beta-Si3N4 in P63/m, Al on Si's site next to C on Si's site, charge 0, spin 1/2, about C1 symmetry, nucleus: N with 3 Si at 1.74 to 1.75 Å, 2.82 Å from the atom with the most spin by r2SCAN on HSE06 geometries (remark: in a test radical the isotropic part was over 25% off the all-electron value) -> isotropic part of the nitrogen-14 hyperfine tensor 6.41 MHz, nitrogen-14 anisotropic hyperfine parameter (A∥ − a)/2 3.44 MHz
aluminum nitride (AlN), substitutional Si impurity at the N site ($\mathrm{Si_{N}}$), charge +2, spin 3/2, about C3v symmetry, nucleus: N with 4 Al at 1.84 to 1.90 Å, 3.39 Å from the atom with the most spin, mean of 3 alike by PBEsol on HSE06 geometries -> isotropic part of the nitrogen-14 hyperfine tensor 1.80 MHz, nitrogen-14 anisotropic hyperfine parameter (A∥ − a)/2 0.85 MHz, quadrupolar coupling constant C$_Q$ for nitrogen-14 0.17 MHz, spin density integrated over the atom's Voronoi cell 0.047 electrons
gallium nitride (GaN), vacancy–F defect pair ($\mathrm{V_{Ga}}$–$\mathrm{F_{N}}$), charge 0, spin 1/2, about C1 symmetry, nucleus: N with 3 Ga at 1.92 to 1.93 Å, with the most spin by HSE06 -> isotropic part of the nitrogen-14 hyperfine tensor 37.5 MHz, nitrogen-14 anisotropic hyperfine parameter (A∥ − a)/2 38.5 MHz, quadrupolar coupling constant C$_Q$ for nitrogen-14 4.19 MHz, asymmetry of the EFG tensor 0.05, spin density integrated over the atom's Voronoi cell 0.848 electrons, PAW-sphere s spin population of the atom 0.024 electrons
sinoite (disilicon dinitride oxide), substitutional Zn impurity at the Si site ($\mathrm{Zn_{Si}}$), charge 0, spin 1, about C1 symmetry, nucleus: N with 2 Si at 1.73 to 1.74 Å and 1 Zn at 1.99 Å, with the most spin, mean of 2 alike by r2SCAN on HSE06 geometries (remark: in a test radical the isotropic part was over 25% off the all-electron value) -> isotropic part of the nitrogen-14 hyperfine tensor 23.2 MHz, nitrogen-14 anisotropic hyperfine parameter (A∥ − a)/2 17.0 MHz